DFT results

Crystal; Symmetry; Theory; Result
Zr3PdPt2ZnAl2; Amm2; r2SCAN meta-GGA; "absorption cross section per particle volume (C_abs/V) for a small sphere immersed in water, 400 to 700 nm 14 μm²/μm³; absorption cross section per particle volume (C_abs/V) for a small sphere immersed in water, 700 to 1350 nm 4.2 μm²/μm³"
Nb2N; Pnnm; r2SCAN meta-GGA; "Drude plasma frequency 5.21 eV; Fermi velocity v_F (rms) 5.54 ×10⁵ m/s; ρλ 10.6 ×10⁻¹⁶ Ω m²; minimum unscreened plasma frequency 4.71 eV; maximum Drude plasma frequency 5.92 eV; resistivity–mean free path product along the best axis 8.89 ×10⁻¹⁶ Ω m²"
SrLaCrSnO6; Pc; r2SCAN+U; "strontium electric field gradient (V_zz) -4.86 ×10²¹ V/m²; electric field gradient asymmetry η at the strontium nucleus 0.44; modulus of the strontium nuclear quadrupole coupling e²Qq/h 35.8 MHz; highest ν_NQR(Sr) 5.87 MHz; lanthanum electric field gradient (V_zz) -10.9 ×10²¹ V/m²; electric field gradient asymmetry η at the lanthanum nucleus 0.33"
Mn3B; I-4; r2SCAN meta-GGA; cell volume per atom 10.2 Å^3/atom